Within GFN1-xTB (tight binding), Al4P2AsSb (P3m1) is found to have a lowest ω_opt(Γ) (< 0 if imaginary) of 21.99 cm-1.

SnPbZnMgTe4 (P2/m) was studied in SevenNet-l3i5 (machine-learned potential), where its lowest ω_opt(Γ) (< 0 if imaginary) equals -48.25 cm-1.

SnGePb6 (P3m1) was studied in PET-MAD-S 1.6 (machine-learned potential), where its lowest ω_opt(Γ) (< 0 if imaginary) equals 16.09 cm-1.

vanadium aluminum carbide MAX phase (P6_3/mmc) (-0.5% biaxial strain in the (11-20) plane) was studied in MACE-MPA-0 (machine-learned potential), where its lowest ω_opt(Γ) (< 0 if imaginary) equals 104.7 cm-1.

Cd2HfZn3 (P4/mmm) was studied in HSE, where its lowest ω_opt(Γ) (< 0 if imaginary) equals 59.06 cm-1.

Within PBEsol+D3, Al2GaInSb4 (P-4m2) is found to have a lowest ω_opt(Γ) (< 0 if imaginary) of 40.40 cm-1.

InBa2O3Br (P4/nmm) was studied in r²SCAN+D3(BJ), where its lowest ω_opt(Γ) (< 0 if imaginary) equals 39.43 cm-1, its mean high-frequency relative permittivity equals 4.003 and its directionally averaged long-wavelength refractive index equals 2.001.

Within GGA-PBEsol, Rh2In2Sn (P-3m1) (-3% biaxial strain in the (0001) plane) is found to have a lowest ω_opt(Γ) (< 0 if imaginary) of 125.2 cm-1.

Within PET-OMat-S (machine-learned potential), RbCsH2S2 (Pm) (+1.5% biaxial strain in the (100) plane, other dimensions held) is found to have a lowest ω_opt(Γ) (< 0 if imaginary) of 36.00 cm-1.

AlFe2Si (P4/mmm) (-3.6% biaxial strain in the (100) plane) was studied in HSE, where its lowest ω_opt(Γ) (< 0 if imaginary) equals 222.1 cm-1.

Within PET-OMat-S (machine-learned potential), Li2InGaSe4 (I-4) is found to have a lowest ω_opt(Γ) (< 0 if imaginary) of 67.09 cm-1.

Within LDA, Mg2NH (R-3m) is found to have a lowest ω_opt(Γ) (< 0 if imaginary) of 300.6 cm-1.

AlCuBe2Te4 (I-42m) (at 3 GPa) was studied in HISS, where its lowest ω_opt(Γ) (< 0 if imaginary) equals 79.64 cm-1.

Within GGA-PBEsol, MgIrZn2 (I-4m2) is found to have a lowest ω_opt(Γ) (< 0 if imaginary) of 116.2 cm-1.

GaBiS4 (Cmmm) was studied in r²SCAN, where its lowest ω_opt(Γ) (< 0 if imaginary) equals -91.06 cm-1.

Within r²SCAN, Nb2CuSb3 (P-4m2) is found to have a lowest ω_opt(Γ) (< 0 if imaginary) of 90.42 cm-1.

AlZnNb4C2 (P-6m2) was studied in SevenNet-0 (machine-learned potential), where its lowest ω_opt(Γ) (< 0 if imaginary) equals 51.18 cm-1.

SnGe5C2 (R3m) (+1.5% biaxial strain in the (0001) plane) was studied in PET-OMAD-S (machine-learned potential), where its lowest ω_opt(Γ) (< 0 if imaginary) equals 44.68 cm-1.

Within HSE, TlY2RbS4 (P-6m2) is found to have a lowest ω_opt(Γ) (< 0 if imaginary) of 37.96 cm-1.

HfBaLi2O4 (I-42m) was studied in GGA-PBEsol, where its lowest ω_opt(Γ) (< 0 if imaginary) equals 128.2 cm-1, its mean high-frequency relative permittivity equals 3.715, its directionally averaged long-wavelength refractive index equals 1.927 and its double refraction (n_e − n_o) equals 0.046.

Within r²SCAN, InCuBe2S4 (I-42m) is found to have a lowest ω_opt(Γ) (< 0 if imaginary) of 109.6 cm-1, a mean high-frequency relative permittivity of 6.115, a directionally averaged long-wavelength refractive index of 2.473 and a double refraction (n_e − n_o) of 0.059.

GaInPSb (P2_1/m) was studied in PET-OMat-S (machine-learned potential), where its lowest ω_opt(Γ) (< 0 if imaginary) equals 24.76 cm-1.

Within GGA-PBEsol, CuPdHfSi2 (I-4m2) is found to have a lowest ω_opt(Γ) (< 0 if imaginary) of 105.9 cm-1.

Within r²SCAN+D3(BJ), Sc2CH2 (P-3m1) (on the lattice of Sc2CF2) is found to have a lowest ω_opt(Γ) (< 0 if imaginary) of 197.0 cm-1.

Within SevenNet-0 (machine-learned potential), AlCr2B (P6_3/mmc) (+0.8% uniaxial strain along [11-20]) is found to have a lowest ω_opt(Γ) (< 0 if imaginary) of 73.57 cm-1.

Within MACE-MPA-0 (machine-learned potential), ZnHf (P4/nmm) is found to have a lowest ω_opt(Γ) (< 0 if imaginary) of 89.49 cm-1.

Al2PAs (P3m1) was studied in PET-OMAD-S (machine-learned potential), where its lowest ω_opt(Γ) (< 0 if imaginary) equals 78.04 cm-1, its directionally averaged lattice thermal conductivity κ_L at 300 K equals 42.69 W/(m K), its 300 K lattice thermal conductivity (LTC) transverse to the c axis equals 46.94 W/(m K), its c-axis lattice thermal conductivity at 300 K equals 34.20 W/(m K) and its average κ_L at 300 K (isotopically pure) equals 42.69 W/(m K).

Within AM05, Mg5Sr (P6/mmm) is found to have a lowest ω_opt(Γ) (< 0 if imaginary) of 50.50 cm-1.

Within r²SCAN, PdTi5 (Cmmm) is found to have a lowest ω_opt(Γ) (< 0 if imaginary) of 67.74 cm-1.

Within r²SCAN, MnIrCaSi2 (I-4m2) is found to have a lowest ω_opt(Γ) (< 0 if imaginary) of 161.7 cm-1.

Within PBEsol+D3(BJ)-ATM, Zn3CdS3Se (Pmm2) is found to have a lowest ω_opt(Γ) (< 0 if imaginary) of 52.98 cm-1, a mean high-frequency relative permittivity of 6.500 and a directionally averaged long-wavelength refractive index of 2.550.

Within GGA-PBEsol, La2CoSn (R3m) (-1.6% biaxial strain in the (11-20) plane) is found to have a lowest ω_opt(Γ) (< 0 if imaginary) of 81.64 cm-1.